According to r2SCAN, a trigonal RuIr<sub>2</sub>Zn<sub>9</sub>(10-10) slab (P-3m1, no. 164) has a work function of 4.4 eV. According to r2SCAN, a rhombohedral Sr<sub>3</sub>Ru<sub>2</sub>O<sub>9</sub>(01-15) slab (R-3m, no. 166) has a work function of 5.7 eV.